Simulation summary

CdCs2GeTe4 in I-42m, no. 121, (100)-oriented surface | r2SCAN+rVV10 | surface energy 0.29 J/m²
La2Au6Cd in Fmmm, no spin | r2SCAN | cell volume per atom 22.0 Å³/atom
Be2NaK3F8 in P-3m1, no. 164 | r2SCAN | calculated density 2.68 g/cm^3 | signed distance to the hull of all other phases (positive above) -3 meV/atom | E_coh 4.61 eV per atom
AlMn2Na5F12 in P-1, no. 2, (112)-oriented surface | r2SCAN | ionization potential (IP) 4.15 eV
LiSr2Ge6 in Amm2 | r2SCAN, for the best-conducting or the mean polarisation (remark: above a zero of ε1 at 4.26 eV that is too damped to count) | lowest plasmon excitation energy (polarization-averaged or polarized along the best-conducting direction) 14.16 eV
BeIr3Ru2 in P4/mmm, no. 123 | r2SCAN, intrinsic part, bands filled at 300 K | collinear spin Hall conductivity from r2SCAN with spins parallel to the spin current 67 ħ/e S/cm | r2SCAN SHC 543 ħ/e S/cm
Se5S in P2/c, no. 13 | HSE06 | calculated energy gap 1.59 eV
Mn2InO5 in Pbam | r2SCAN+U | mean free path at which the normalized cumulative κph reaches 0.5 at 300 K in r²SCAN+U BTE calculations 21.6 nm | r2SCAN+U BTE 4ph share of heat-carrying phonon scattering at T = 300 K 7.4 %
TiSi2O6 in C2/c, no. 15 | HSE06 | total magnetic moment per atom 0.00 Bohr magnetons per atom
Sr2AuBi in Fm-3m, temperature: 600, bands: hse06, carriers: electrons, doping: 19 | r2SCAN's bands fitted to HSE06's (with spin-orbit coupling) | band gap used in the calculation (HSE06 with spin-orbit coupling) 0.39 eV
SmIn2Ga3O9 in P63cm, temperature: 300 | Boltzmann equation in r2SCAN | directionally averaged lattice thermal conductivity κL at 300 K from the r2SCAN phonon BTE 11.44 W m-1 K-1 | lattice thermal conductivity along the least conductive direction at 300 K (r2SCAN) 10.5 W m-1 K-1 | highest-to-lowest directional ratio of lattice thermal conductivity κl at 300 K obtained by solving the BTE with r2SCAN force constants 1.27 | average phonon linewidth-to-frequency ratio at 300 K from the Boltzmann transport equation with r2SCAN 1.97 % | off-diagonal fraction κOD/κL at 300 K (BTE, r2SCAN) 5.74 %
SrGe2O5 in C2/c | HSE06 | calculated smallest valence-to-conduction band separation at the same k-point 4.40 eV